First-principles data

Calculations on YMg2Ag2Sn2 in R-3m with DFT (r2SCAN) yield a reflectance (450 nm) of 54 %, a reflectance (550 nm) of 52 %, a reflectance (633 nm) of 52 % and a reflectance (650 nm) of 52 %.
With DFT (r2SCAN), we obtain for KCO2N5 in #14 a bulk modulus of 15 GPa.
Calculations on Ba2Mg3AuSn4 in #115 with DFT (r2SCAN) yield a mean interband ε2 from 800 to 2500 nm of 18.
Calculations on ScFe2Si2 in #57 with DFT (r2SCAN) yield an elastic constant (C11) of 330 GPa, an elastic constant (C12) of 84.9 GPa, an elastic constant (C13) of 28.1 GPa, an elastic constant (C22) of 334 GPa, an elastic constant (C23) of 56.4 GPa and an elastic constant (C33) of 323 GPa.